Computed values

harmonic transition-state theory on r²SCAN+rVV10//rev-vdW-DF2 run on CO* → C* + O* on Br-precovered Mo(110) (6.2 Br atoms/nm²), simulation cell of 1.12 nm² in the surface plane (remark: the same calculation in rev-vdW-DF2 missed its lab check on clean surfaces' barriers; the barrier may be too high, as the path starts above the reactants' lowest state) finished: base-10 logarithm of the forward reaction rate constant in s⁻¹ at 200 °C = 1.3, base-10 logarithm of the forward reaction rate constant in s⁻¹ at 300 °C = 3.2, base-10 logarithm of the forward reaction rate constant in s⁻¹ at 400 °C = 4.5, log₁₀(k_−1/s⁻¹), reverse step, per site with θ = 1 for each reacting adsorbate, T = 300 °C = -10.7
harmonic transition-state theory on rev-vdW-DF2 run on Rh(cyclo[CCHCHCHCH])(cod)* dissociation on Rh(111) (yielding Rh(cod)* + cyclo[CCHCHCHCH]*), cod: 1,5-cyclooctadiene (remark: this method missed its lab check on barriers; an adsorbate's ring lies on the surface, and has nearly left its metal) finished: base-10 logarithm of the forward reaction rate constant in s⁻¹ at 200 °C = 5.7, base-10 logarithm of the forward reaction rate constant in s⁻¹ at 300 °C = 7.0, base-10 logarithm of the forward reaction rate constant in s⁻¹ at 400 °C = 7.9
harmonic transition-state theory on rev-vdW-DF2 run on reaction Al(CH3CH(CH2)CH3)2(acac)* → Al(CH3CH(CH2)CH3)2* + acac* on Al/Cu-terminated η2-CuAl(001) (axes b < c < a), acac: acetylacetonate (remark: this method missed its lab check on barriers; only an estimate, as no saddle converged) finished: base-10 logarithm of the forward reaction rate constant in s⁻¹ at 200 °C = -2.1, base-10 logarithm of the forward reaction rate constant in s⁻¹ at 300 °C = 0.7, base-10 logarithm of the forward reaction rate constant in s⁻¹ at 400 °C = 2.7, log₁₀(k_−1/s⁻¹), reverse step, per site with θ = 1 for each reacting adsorbate, T = 300 °C = 5.5, log10 of the reactive sticking probability at 300 °C = 0.0
harmonic transition-state theory on RPBE//rev-vdW-DF2 run on reaction Ru(dmpd)2* → Ru(CH3C(CH)CHC(CH2)CH3)(dmpd)* + H* on Ru(0001) precovered with 0.6 dmpd per nm², 1.59 nm² cell, dmpd: 2,4-dimethylpentadienyl (remark: may be too fast, as any rise to the separated fragments isn't counted; the reactant is unbound in this method, so this means little) finished: base-10 logarithm of the forward reaction rate constant in s⁻¹ at 200 °C = 11.2, base-10 logarithm of the forward reaction rate constant in s⁻¹ at 300 °C = 11.6, base-10 logarithm of the forward reaction rate constant in s⁻¹ at 400 °C = 11.9
harmonic transition-state theory on rev-vdW-DF2 run on *CH2CC(O)O → *CHCC(O)O + *H over Ir(100) (remark: this method missed its lab check on barriers) finished: base-10 logarithm of the forward reaction rate constant in s⁻¹ at 200 °C = 9.7, base-10 logarithm of the forward reaction rate constant in s⁻¹ at 300 °C = 10.3, base-10 logarithm of the forward reaction rate constant in s⁻¹ at 400 °C = 10.8, log₁₀(k_−1/s⁻¹), reverse step, per site with θ = 1 for each reacting adsorbate, T = 300 °C = 7.4
harmonic transition-state theory on optB88-vdW//rev-vdW-DF2 run on the reaction CH3O* → CH3* + O* on Al-terminated D023-ZrAl3(110) (remark: the same calculation in rev-vdW-DF2 missed its lab check on barriers) finished: base-10 logarithm of the forward reaction rate constant in s⁻¹ at 200 °C = 1.3, base-10 logarithm of the forward reaction rate constant in s⁻¹ at 300 °C = 3.5, base-10 logarithm of the forward reaction rate constant in s⁻¹ at 400 °C = 5.1, log₁₀(k_−1/s⁻¹), reverse step, per site with θ = 1 for each reacting adsorbate, T = 300 °C = -6.9